DFT results

PBE gives TaZr$_4$C$_5$ (space group I4/mmm) a DOS within ~0.2 eV of E$_F$ of 0.198 states/eV per atom. GLLB-SC predicts that AlGaO$_3$ (space group Cm) has an electron effective mass m* of 0.37 m_e.